Simulation summary

crystal & space group & case & theory & workfunction [eV] \\
\hline
PdNiGeSi & - & (100) film, about 8 Å thick (on the ordered crystal's own axes), with Ta for the outermost Ge & PBEsol & 4.44 \\
AgAlCu$_{2}$Li$_{4}$(11$\bar{2}$0) surface & R$\bar{3}$m & 8.5 Å film & PBEsol & 3.14 \\
NbW$_{6}$(110) surface & C2/m & 4.4 Å film & PBEsol & 4.31 \\
NbSbSe$_{4}$ & P2/m & 2D slab, 1 layer & LDA & 5.55 \\